Within EAM (force field), tetragonal AgCo2 [I4/mmm, no. 139] is found to have a lowest zone-center optical phonon frequency (negative if imaginary) of 124.0 cm⁻¹.
Within GLLB-SC, tetragonal AlGeO6Ta [P42nm, no. 102] (+3% axial strain in the [001] direction) is found to have a computed VBM–CBM gap of 4.27 eV.
V2ZrCo3 [P4/mmm] was studied in MACE-MPA-0 (machine-learned potential), where its lowest zone-center optical phonon frequency (negative if imaginary) equals 71.96 cm⁻¹.
InBiSe2 [R3m] (R3m order with 40% unlike pairs) was studied in HISS+SOC, where its computed VBM–CBM gap equals 0.24 eV.
Within HSE06, tetragonal CdNa2Se4Si [I-42m, no. 121] is found to have a computed smallest valence-to-conduction band gap at the same k-point of 2.612 eV and an orientationally averaged effective hole mass (harmonic average) of 1.071 m_0.
Within LDA, trigonal Mg2S4Si [P-3m1, no. 164] (+1% axial strain in the [11-20] direction) is found to have a computed smallest valence-to-conduction band gap at the same k-point of 2.019 eV.
tetragonal lithium aluminum selenide (LiAlSe2) [I-42d, no. 122] (-0.8% axial strain in the [100] direction) was studied in LDA, where its cell volume per atom equals 22.1 A^3/atom.
MnRh2Ga [Fm-3m] was studied in LDA+SOC, where its magnetization M equals 1.02 μ_B/atom.